compound; case; functional; remark; reaction energy (from the separated reactants to the adsorbed products) [eV]
OH-terminated amorphous HfO2 (6.7 OH nm⁻²); "reaction [C2H3O2]* + Hf(NO3)4 → NO3* + [C2H3O2]Hf(NO3)3* at a full inhibitor layer of acetic acid (bound by AcOH + OH* → C2H3O2* + H2O; 6.7 per nm²), less one molecule per cell,, 1.19 nm² supercell"; rev-vdW-DF2//r²SCAN+rVV10; "not checked against measurements; one patch of a glass that a learned potential made"; -0.25